First-principles data

DFT (r2SCAN) predicts that La5ScZn6 (space group Immm) has a nearest neighbours (Sc–Zn) of 2.90 Å and a nearest neighbours (La–Zn) of 3.08 Å.
DFT (r2SCAN) gives CaLaMgAl (space group F-43m) a nearest neighbours (Ca–Al) of 3.33 Å and a nearest neighbours (La–Mg) of 3.33 Å.
DFT (r2SCAN) gives ScNb2Ni9 (space group P4/mmm) a nearest neighbours (Nb–Ni) of 2.53 Å, a nearest neighbours (Ni–Ni) of 2.56 Å and a nearest neighbours (Sc–Ni) of 2.58 Å.
DFT (r2SCAN) gives Er2O2(CN2) (space group P-3m1) a nearest neighbours (C–N) of 1.23 Å and a nearest neighbours (Er–O) of 2.19 Å.